First-principles data

We ran r2SCAN on HfZrTi2P2 (space group I4mm) and found that its volume is 16 Å^3/atom.
We ran r2SCAN on the (110) surface of TiV2N (space group P4/nmm) and found that its E_surf is 2.2 J/m2.
When Li(i) in platinum disulphide (space group P-3m1, No. 164) is calculated with a hydrogen-like model (on r²SCAN+rVV10's band mass) (remark: a hydrogen-like estimate), the donor CTL below the CB minimum is 0.02 eV and the depth of the deepest CTL from the closest band edge is 0.02 eV.
We ran r2SCAN on EuMn2B6 (space group Immm) and found that its G-modulus is 171 GPa and its Young's modulus of elasticity is 392 GPa.
When the (310) facet of AlCdCuTe3 (space group C222_1, No. 20) (against: InP) is calculated with HSE06, as a correction to r²SCAN+rVV10, the ionisation energy calculated with HSE06 is 5.42 eV and the electron affinity χ calculated with HSE06 is 3.51 eV.
When V4Ba3O13 (space group C2/c, No. 15) is calculated with G0W0@r²SCAN, before the exciton, the calculated G0W0 band gap without excitonic effects is 5.47 eV.
We ran r2SCAN on Ba3Ta2O8 (space group R-3m) and found that its E_f is -3.2 eV/atom.
We ran r2SCAN on Tl4Dy5 (space group P6_3/mcm, No. 193) and found that its density is 10.92 g/cm3, its decomposition energy (negative if stable) is 12 meV per atom and its DOS at the Fermi level is 0.69 per eV per atom.
We ran r2SCAN on the (112) surface of α-Ta5Si3 (space group I4/mcm) and found that its E_surf is 2.4 J/m2.
When Li2Mo3S4 (space group P1) is calculated with r2SCAN, the electronic dielectric permittivity ε_el (r2SCAN meta-GGA) is 10.26.
When the (100) surface of SrInAlTe4 (space group P4/nbm) is calculated with r2SCAN, the E_surf is 0.2 J/m2.
We ran r2SCAN on BeZn3S4 (space group I-42m, No. 121) and found that its E_f is -1.0 eV/atom.
We ran r2SCAN on the (001) surface of LuBi2O4I (space group P4/mmm) (remark: may be polar) and found that its E_surf is 0.8 J/m2.
When the (110) facet of ordered AlSb0.5P0.5 (space group I-42d, No. 122) is calculated with HSE06, as a correction to r²SCAN+rVV10, the ionisation energy calculated with HSE06 is 5.58 eV and the hybrid-functional (HSE06) electron affinity at the most stable facet is 3.84 eV.
We ran r2SCAN on Al3Fe4 (space group I4/mmm, No. 139) and found that its G-modulus is 74 GPa and its Young's modulus of elasticity is 190 GPa.
We ran r²SCANh on Al4Ga12AsP15 (space group R3m, No. 160) and found that its calculated energy gap is 2.3 eV.
We ran HSE06+D3 on In2Ag2Se3S (space group C2, No. 5) and found that its calculated minimum direct band gap is 1.16 eV, its density is 5.70 g/cm3 and its decomposition energy (negative if stable) is 3 meV per atom.
When the (111) facet of AlZr2Si (space group Amm2, No. 38) is calculated with r2SCAN, the E_surf is 1.8 J/m2.
When He(i) in IrPSe (space group P2_13, No. 198) is calculated with r2SCAN, the change in total cell magnetisation on addition of one helium atom is 0.00 Bohr magnetons.
We ran r²SCAN+rVV10 on the (10-14) facet of Ba3SeO6 (space group R-3, No. 148) and found that its E_surf is 0.9 J/m2.
We ran GW (G0W0@r²SCAN) on La12Y11BiO48 (space group Cm, No. 8) (start: r²SCAN) and found that its calculated energy gap is 5.7 eV.
When InGeTe (space group R-3m) (orbitals: Ge In Te) is calculated with r²SCAN+rVV10, the relative Te-p weight at the valence band edge of the isolated layer is 49 %, the Ge s-orbital character of the CBM in the freestanding monolayer is 54 %, the relative Ge-p weight at the conduction band edge of the isolated layer is 34 %, the In s-orbital character of the CBM in the freestanding monolayer is 1 %, the relative In-p weight at the conduction band edge of the isolated layer is 1 % and the Te s-orbital character of the CBM in the freestanding monolayer is 0.00 %.
When rubidium cadmium tribromide (space group C2/c, No. 15) is calculated with HSE06, the calculated energy gap is 2.3 eV.
When NaBi3O4Br2 (space group Cmcm) is calculated with HSE06, the calculated energy gap is 3.3 eV.
When Ti(CO3)2 (space group P-3) is calculated with r²SCAN+rVV10, the bulk modulus is 43 GPa.
We ran r2SCAN on Ta63MoN64 (space group I4/mmm) (remark: the magnetic order is undecided) and found that its highest magnetic moment on any atom is 1.12 Bohr magnetons, its magnetisation μ_0M is 0.02 T and its magnitude of the spin polarisation of the Fermi-level density of states is 5 %.
We ran r2SCAN on the (201) facet of BeV20Si4C7 (space group Cmm2, No. 35) and found that its E_surf is 3.0 J/m2.
We ran r2SCAN on an isolated Ta solute atom in Co4Fe5 (space group I4/mmm, No. 139) and found that its enthalpy of solution of Ta is 0.62 eV, its ΔH_sol(Ta) at saturation is 0.73 eV and its change in supercell volume due to one Ta atom is 6.9 Å3.
When Zn8Te7Se (space group P-42m) is calculated with r²SCAN+rVV10, the G-modulus is 26 GPa and the Young's modulus of elasticity is 66 GPa.
When the (021) surface of Ag8Hg4Sn3MoSe16 (space group Cm) is calculated with r²SCAN+rVV10, the E_surf is 0.3 J/m2.
When Ag(i) in Hg2MgTe3 (space group Cc, No. 9) is calculated with r²SCAN+rVV10, the binding energy of a single interstitial Ag atom is -1.33 eV, the partial atomic volume of a single added Ag atom is 21.6 Å3 and the change in total cell magnetisation on addition of one silver atom is 0.00 Bohr magnetons.
When As(Te) in B8 magnesium telluride is calculated with the study of a defect (r²SCAN+rVV10, against HSE06's band edges, with one trapped carrier's self-interaction removed), the mid-gap defect formation energy in the most favourable chemical-potential limit is 0.51 eV.